DFT results

In vacancy in the interface region of Al₂O₃ on In-terminated InP(001), 9.4 Å into the InP from interface 2, the lower cation-terminated (001) face of InP against Al2O3, at a site bonded to 4 P by TASK (remark: one site in one model; shallow levels aren't counted; the defect moves or rebonds away from this site) => energetically favoured charge state with E_F at the top of the InP valence band 1 e, thermodynamically stable charge state at E_F = E_CBM in InP -3 e